PPbPt2Y (P4/nmm) by GGA-PBEsol => mean density of states in a window of roughly ±0.2 eV centred on E_F 0.421 states/eV per atom
AlPtTiW (P4mm) by LDA => mean density of states in a window of roughly ±0.2 eV centred on E_F 0.776 states/eV per atom, average electron speed at the Fermi level 3.436 10⁵ m/s
Al5CuNi3Ru (P4mm), [100]–[001] shear strain: +1.2% by LDA => mean density of states in a window of roughly ±0.2 eV centred on E_F 0.326 states/eV per atom
MnN2V (R-3m), -3% [11-20] uniaxial strain by GGA-PBE => mean density of states in a window of roughly ±0.2 eV centred on E_F 0.702 states/eV per atom, average electron speed at the Fermi level 3.550 10⁵ m/s, DOS spin polarization near E_F 8.74 %, largest single-site spin moment (m_max) 2.573 μB, E(ε) − E(0) 9.648 meV per atom, σ_uniaxial (tensile > 0) -11.58 GPa